Simulation summary

| formula | system | method | Bader charge of the reacting W atom at the transition state [e] | Bader charge of the reacting S atom at the transition state [e] | Bader charge of the reacting Mo atom at the transition state [e] | Bader charge of the reacting Cl atom at the transition state [e] |
|---|---|---|---|---|---|---|
| pristine W(110) | reaction [C2H5S]* + MoCl5 → Cl* + [C2H5S]MoCl4 at a full inhibitor layer of ethanethiol (bound by EtSH → C2H5S* + ½ H2; 6.1 per nm²), A = 1.48 nm² per cell | r²SCAN+rVV10 | 0.38 | -0.52 | 1.60 | -0.62 |